We ran r²SCAN+rVV10 on atomic Cl adsorbed on α-cristobalite SiO2(101) with 4.9 single silanols per nm² (coverage 0.61 per nm²) and found that its minimum Cl-O distance between adsorbate Cl and surface O is 2.43 Å and its closest H···Cl hydrogen-bonding contact, surface O-H as donor is 2.24 Å.